First-principles data

Au<sub>2</sub>BPd<sub>3</sub> (space group Immm); r²SCAN; palladium 4d occupation number per atom 9.2; palladium 4d band centre (filled states only, Fermi level at zero) -3.28 eV; gold 5d occupation number per atom 9.8; gold 5d band centre (filled states only, Fermi level at zero) -4.06 eV; boron 2p occupation number per atom 2.2; boron 2p band centre (filled states only, Fermi level at zero) -5.31 eV
BiAl(BO3)2 (space group C2); r²SCAN; shear modulus 20.4 GPa; Young's modulus 49.7 GPa; Poisson's ratio 0.22; mass density 4.35 g/cm3; bulk modulus 11.7 GPa; Ranganathan–Ostoja-Starzewski anisotropy index 20
LaLuO<sub>3</sub> (space group R-3c); r²SCAN; in-plane electron effective mass m*<sub>ab</sub> 11 m_e; electron m* (∥ c) 5.2 m_e
F<sub>6</sub>HgRbSc (space group P312); r²SCAN shifted to the HSE06 gap; direct absorption onset at α = 1 μm⁻¹ 5.81 eV; calculated onset energy in excess of the band gap E<sub>g</sub> 0.40 eV; direct absorption onset at α = 10 μm⁻¹ 6.84 eV; α at 589 nm (direct transitions only) 0.00 per μm; ideal solar conversion efficiency of a 0.5 micron thick PV cell without phonon-assisted absorption 0.0 %
α-BaZr(PO4)2 (space group C2/m); GW (G₀W₀@r²SCAN); calculated minimum vertical gap between the valence and conduction bands 7.60 eV; quasiparticle weight at the valence band maximum 0.79; Z<sub>CBM</sub> 0.82; calculated band gap including spin-orbit coupling 7.55 eV; calculated spin-orbit-corrected direct band-gap energy 7.59 eV
ClOSb (space group P2<sub>1</sub>/c); r²SCAN; effective electron mass at 4° to the a* axis 0.73 m_e; m<sub>e</sub>* (4° from [001]) 2.1 m_e; electron effective mass along [010] 2.7 m_e
Heusler Au<sub>2</sub>CeIn; r²SCAN; shear modulus 17.1 GPa; Young's modulus 48.2 GPa; Poisson's ratio 0.41; mass density 11.9 g/cm3; bulk modulus 85.4 GPa; Ranganathan–Ostoja-Starzewski anisotropy index 0.07
AlSe<sub>2</sub>Y<sub>3</sub> (space group Immm); r²SCAN+rVV10; resistivity–mean free path product along the worst axis 47.8 ×10⁻¹⁶ Ω m²
NbSbSn (space group Fddd); r²SCAN; imaginary part of the interband dielectric function at 3 eV 24; imaginary part of the interband dielectric function at 5 eV 14
CoGe<sub>2</sub>Sr (space group Cmcm); r²SCAN; mean atomic volume 19.7 Å^3/atom
NTaZr (space group P4/nmm); r²SCAN; Fermi-level density of states 0.47 per eV per atom
In<sub>6</sub>Mg<sub>5</sub>Sc (space group Immm); r²SCAN; mean Bader basin volume V<sub>Bader</sub> of Sc 13.8 Å³; mean Bader basin volume V<sub>Bader</sub> of Mg 8.0 Å³; mean Bader basin volume V<sub>Bader</sub> of In 35.9 Å³
Cu<sub>2</sub>Pt (space group I4<sub>1</sub>/amd); r²SCAN; imaginary part of the interband dielectric function at 0.5 eV 54; imaginary part of the interband dielectric function at 0.75 eV 59; imaginary part of the interband dielectric function at 1 eV 58; imaginary part of the interband dielectric function at 1.25 eV 39; imaginary part of the interband dielectric function at 1.5 eV 31; imaginary part of the interband dielectric function at 2 eV 19
Mn<sub>3</sub>Si<sub>2</sub>Y (space group P6/mmm); r²SCAN; mean atomic volume 15.8 Å^3/atom
AgAlMgZn (space group F-43m); r²SCAN; E<sub>form</sub> -0.04 eV atom⁻¹
MnN<sub>2</sub>Sr (space group P2<sub>1</sub>/c); r²SCAN; C46 -3.6 GPa